First-principles data

With RPBE//rev-vdW-DF2, we obtain for the reaction N2H4* → 2 NH2* on Ru(0001) precovered with 0.6 cymene per nm² (1.59 nm² cell, cymene: p-cymene) (remark: the clean surface's cell may differ in width) a coverage-induced shift of the transition-state energy from its clean-surface value, both relative to the gas phase of 0.30 eV.
With rev-vdW-DF2, we obtain for the reaction CH3OH* → CH2OH* + H* on Mo(110) precovered with 2.3 (Cp) per nm² (1.75 nm² cell) (remark: this method missed its lab check on clean surfaces' barriers; the clean surface's cell may differ in width) a coverage-induced shift of the transition-state energy from its clean-surface value, both relative to the gas phase of 0.15 eV.